DFT results

compound & space group & system & method & remark & conduction-band effective mass [m0] & observed \\
\hline
cubic LAO & Pm-3m & -1% biaxial strain parallel to (111) & r2SCAN & - & 0.55 & - \\
GeSiN2O & Cc & +3% biaxial strain in the (001) plane & GLLB-SC & - & 0.41 & - \\
orthorhombic Hf2ZrSiO8 & Amm2 & - & PBEsol & - & 1.14 & - \\
α-vanadium(V) oxide & Pmmn & -1.2% biaxial strain parallel to (001) & r2SCAN & - & 3.01 & - \\
Al3AsSb2 & Imm2 & - & PBEsol & - & 0.35 & - \\
tetragonal Pb2ZrSnO6 & P4/mmm & - & r2SCAN & - & 0.30 & - \\
SrFe2HfO6 & R3 & +3% biaxial strain in the (0001) plane & PBE & doubtful & 3.98 & - \\
trigonal La5LuO9 & P3m1 & - & PBE & - & 2.06 & - \\
cubic Cs3AlF6 & Fm-3m & - & RPBE & - & 0.45 & - \\
LiBiBr4 & - & atomically thin sheet, biaxial in-plane strain ε = +1% & LDA+SOC & - & 0.49 & - \\
SnGeN2 & Ima2 & - & PBEsol & - & 0.26 & - \\
rhombohedral SnSi5C6 & R3 & +1.6% biaxial strain in (0001), no Poisson relaxation & PBEsol & doubtful & 0.34 & - \\
monoclinic Ge8S2Se5Te & Pm & -2% [100] uniaxial strain & r2SCAN & - & 0.28 & - \\
trigonal AuCuI2 & P3m1 & - & PBE & - & 0.07 & - \\
monoclinic ordered Ta0.5Nb0.5N & C2 & -3.6% [100] uniaxial strain & WC & doubtful: the gap is so narrow that the bands may be inverted & 0.47 & - \\
orthorhombic ordered InCl0.5I0.5 & Amm2 & - & vdW-DF-cx & - & 0.26 & - \\
trigonal Sc2InN3 & P-3m1 & - & PBEsol & - & 0.52 & - \\
monoclinic ordered Sn0.75Ge0.25S2 & P2/m & - & PBE+D3 & - & 0.54 & - \\
anatase (titania) & - & -1% biaxial strain parallel to (100) & GFN1-xTB (tight binding) & doubtful & 1.04 & unstrained TiO2 (anatase, I41/amd): electron mass 1 m_e (approximate) \\
Cd2Bi2S4IBr & Cm & +2.4% biaxial strain in the (001) plane & r2SCAN & - & 0.35 & - \\
Zr3TiO8 & Amm2 & - & optB88-vdW & - & 2.37 & - \\
monoclinic LiBiHf2O6 & C2/m & +1.6% biaxial strain in (001), no Poisson relaxation & PBE & - & 1.64 & - \\
tetragonal HfZr2TiO8 & I-4 & - & PBEsol & doubtful & 2.75 & - \\
tetragonal RbInTe2 & I4/mcm & - & PBEsol & - & 0.32 & - \\